Calculated properties

According to DFT-PBEsol, interstitial Al in Ni5Ge2 [P63cm] has a binding energy of one added Al atom of 0.65 eV, a voltage for one added Al atom of 0.22 V, a volume that one added Al atom takes up of 11.8 Å³ and a change of the cell's net moment with one Al atom added of 0.00 μB. At the r2SCAN+rVV10 level, Al at an interstitial site in luzonite-type In3GaAs4 [#215] shows a binding energy of one added Al atom of -2.97 eV, a voltage for one added Al atom of -0.99 V, a volume that one added Al atom takes up of 33.0 Å³ and a change of the cell's net moment with one Al atom added of 0.00 μB. According to DFT-r2SCAN, Al at an interstitial site in magnesium heptaboride [#74] (remark: may include the filling of a band) has a binding energy of one added Al atom of -4.67 eV and a voltage for one added Al atom of -1.56 V. At the DFT-r2SCAN level, Al at an interstitial site in lead dioxide [#62] (remark: for that concentration alone, with the framework broken) shows a binding energy of one added Al atom of 6.78 eV.